[HSE06-D3(BJ)//r2SCAN+rVV10] Si(100)-(2×1):H with one H on each dimer atom, etch step H2O2(g) → H2O (near the surface, with no covalent bond to it) + O (on a further Si and a further Si), with the surface's Si-Si parted (the first reaction of H2O2 near the Si-Ge back bond of (*Ge)2(*GeH)SiH; Ge in place of three of the site's Si neighbours), simulation cell with a 1.18 nm² cross-section parallel to the surface (remark: not checked against measurements): reactant adsorption energy before reaction (negative means binding) = -0.26 eV, product energy with respect to the separated reactants = -4.77 eV